First-principles data

1. GaAl2 (C2/c): DFT-PBEsol (remark: doubtful: the k-mesh, or the interpolation on it, may be too coarse) lattice constant a 4.996 Å, lattice constant b 8.691 Å, lattice constant c 4.881 Å, mean distance to the nearest neighbour 2.823 Å, β of the conventional cell 109.1 °, shortest distance from Al to its first shell of neighbours 2.819 Å